First-principles data

When the cobalt manganese germanide Co2MnGe (Fm-3m) is calculated with r²SCAN, the maximum magnetic moment on an individual atom is 3.17 μ_B, the magnetic polarization J is 1.27 T, the modulus of the electron spin polarization P(EF) is 80 % and the E(lowest non-FM order) − E(FM) is 150 meV per magnetic atom. In experiments on it, the ordered moment is 3.61 μB (for Mn, spin moment, neutron scattering) and the saturation magnetisation is 1.307 T (bulk).

When SrMnFeAs2 (P-3m1) is calculated with r²SCAN, the magnetic moment is 0.00 μB/atom.